Calculated properties

PW6B95-D3(BJ)//ωB97X-D3(BJ) run on gas-phase reaction MoO2Br2 + Si(OCH3)(OSiH3)3 → MoO2(CH3O)Br + SiBr(OSiH3)3, second reactant: a molecular model of a methoxy group; surface modeled: silica (remark: not checked against measurements; part of the path wasn't followed, so the barrier may be higher) finished: relative enthalpy ΔH of the singlet TS at 298 K (separated reactants as zero) = 62.3 kJ mol⁻¹
PW6B95-D3(BJ)//ωB97X-D3(BJ) run on gas-phase conversion of RhCl(PF3)2 to Rh(SiH3)(PF3)2 via silylation by Si2H6 with release of SiH3Cl (remark: not checked against measurements; a far lower saddle may exist) finished: TS enthalpy at 298 K relative to separated reactants (singlet pathway, step 2 of 2) = -94.3 kJ mol⁻¹
PBE0-D3(BJ)//ωB97X-D3(BJ) run on gas-phase ligand exchange Ir(acac)(CO)2 + Al(CH3)2Cl → IrCl(CO)2 + Al(acac)(CH3)2, acac: acetylacetonate (remark: not checked against measurements) finished: TS enthalpy at 298 K relative to separated reactants (singlet pathway, step 1 of 2) = -44.6 kJ mol⁻¹
PW6B95-D3(BJ)//ωB97X-D3(BJ) run on ligand redistribution TiBr4(g) + Al(CH3)3(g) → Ti(CH3)Br3(g) + Al(CH3)2Br(g) (remark: not checked against measurements) finished: TS enthalpy at 298 K relative to separated reactants (singlet pathway, step 1 of 2) = -17.2 kJ mol⁻¹
CCSD(T)//ωB97X-D3(BJ) run on homogeneous gas reaction in which Rh(CH2CHCH2)(CO)2 oxidatively adds H2 to afford RhH2(CH2CHCH2)(CO)2 (remark: the same calculation in ωB97M-V missed its lab check on activation energies; its basis overbinds saddles with such heavy atoms, so the barrier is probably too low) finished: TS enthalpy at 298 K relative to separated reactants (singlet pathway, step 2 of 2) = 42.3 kJ mol⁻¹
r²SCAN-D4//ωB97X-D3(BJ) run on protolytic elimination of HF from RhF6 + HI to form RhF5I in the gas phase (remark: the same calculation in ωB97M-V missed its lab check on activation energies) finished: transition-state enthalpy at 298 K (relative to the separated reactants, quartet path, step 2 of 2) = -62.1 kJ/mol
ωB97M-V//ωB97X-D3(BJ) run on gas-phase ligand exchange Ru(CH3)Cp(CO)2 + AlH3 → RuH(CH3)(CO)2 + AlH2Cp (remark: not checked against measurements) finished: TS enthalpy at 298 K relative to separated reactants (singlet pathway, step 1 of 2) = 46.2 kJ mol⁻¹
PBE0-D3(BJ)//ωB97X-D3(BJ) run on ligand redistribution TaCl5(g) + Al(C2H5)3(g) → Ta(C2H5)Cl4(g) + Al(C2H5)2Cl(g) (remark: not checked against measurements) finished: TS enthalpy at 298 K relative to separated reactants (singlet pathway, step 2 of 2) = -67.1 kJ mol⁻¹
r²SCAN-D4//ωB97X-D3(BJ) run on addition reaction MoO2Br2 + HCHO → Mo(HCOO)(OH)Br2 in the gas phase (remark: not checked against measurements) finished: TS enthalpy at 298 K relative to separated reactants (singlet pathway, step 1 of 2) = 53.0 kJ mol⁻¹
PW6B95-D3(BJ)//ωB97X-D3(BJ) run on ligand redistribution MoCl5(g) + BH3(g) → MoHCl4(g) + BH2Cl(g) (remark: not checked against measurements) finished: transition-state enthalpy at 298 K (relative to the separated reactants, doublet path, step 2 of 2) = -44.3 kJ/mol
r²SCAN-D4//ωB97X-D3(BJ) run on gas-phase silylation Rh(acac)(cod) + SiH4 → Rh(SiH3)(cod) + Hacac, Hacac: acetylacetone (enol), acac: acetylacetonate, cod: 1,5-cyclooctadiene (remark: not checked against measurements) finished: TS enthalpy at 298 K relative to separated reactants (singlet pathway, step 2 of 2) = 87.3 kJ mol⁻¹
ωB97M-V//ωB97X-D3(BJ) run on the gas-phase reaction Ru(C2H5)Cp(CO)2 + cyclo[CH2SiH2CH2SiH2] → Ru(CH2SiH2CH2SiH2CH2CH3)Cp(CO)2, second reactant: a molecular model of a carbosilane ring of two Si; surface modeled: a low-k organosilicate (remark: not checked against measurements; part of the path wasn't followed, so the barrier may be higher) finished: TS enthalpy at 298 K relative to separated reactants (singlet pathway, step 2 of 2) = 179.0 kJ mol⁻¹
r²SCAN-D4//ωB97X-D3(BJ) run on gas-phase ligand exchange Pt(MeCp)(CH3)3 + Al(CH3)3 → Pt(CH3)4 + Al(MeCp)(CH3)2 (remark: not checked against measurements; DFT didn't confirm the whole path) finished: TS enthalpy at 298 K relative to separated reactants (singlet pathway, step 1 of 2) = 39.6 kJ mol⁻¹
PBE0-D3(BJ)//ωB97X-D3(BJ) run on the gas-phase ligand exchange NbCl5 + Al(CH3)3 → Nb(CH3)Cl4 + Al(CH3)2Cl (remark: not checked against measurements) finished: TS enthalpy at 298 K relative to separated reactants (singlet pathway, step 2 of 2) = -62.0 kJ mol⁻¹
ωB97M-V//ωB97X-D3(BJ) run on ligand redistribution CrO2Cl2(g) + BH3(g) → CrH(O)2Cl(g) + BH2Cl(g) (remark: not checked against measurements) finished: TS enthalpy at 298 K relative to separated reactants (singlet pathway, step 1 of 2) = -11.5 kJ mol⁻¹
ωB97M-V//ωB97X-D3(BJ) run on ligand redistribution SiF4(g) + Al(CH3)2Cl(g) → SiClF3(g) + Al(CH3)2F(g) (remark: not checked against measurements) finished: TS enthalpy at 298 K relative to separated reactants (singlet pathway, step 1 of 2) = 15.9 kJ mol⁻¹